Simulation summary

We ran r2SCAN+rVV10 on aluminium antimonate in P2₁2₁2, no. 18 and found that its ρ is 5.89 g/cc and its crystal binding energy relative to isolated atoms is 5.34 eV per atom.
When CsGaTe2 in C2/c is calculated with r2SCAN+rVV10, the bulk modulus is 14 GPa.